Calculated properties

Q: What does GGA-PBEsol give for MnB₂VO₆ in #148 (+2.25% shear deformation between [112̄0] and [11̄00])?
A: The net moment is 0.60 μB per atom.